DFT results

crystal & space group & functional & formation energy [eV/atom] \\
\hline
Zr2Ti3GaSn3 & P63/mcm & r2SCAN & -0.52 \\
RbLaTiO4 & P4/nmm & r2SCAN+rVV10 & -3.30 \\
ZnCrF6 & R-3 & r2SCAN+U & -2.64 \\
Cs2CoCl4 & Pnma & r2SCAN+U+rVV10 & -1.82 \\
Ir3SBr7 & P3m1 & vdW-DF3-opt2 & -0.26 \\
tetragonal scheelite BiVO4 & - & r2SCAN & -2.12 \\
NbW9 & P4/mmm & r2SCAN & -0.03 \\
GdRhBi & P6_3mc & r2SCAN & -0.76 \\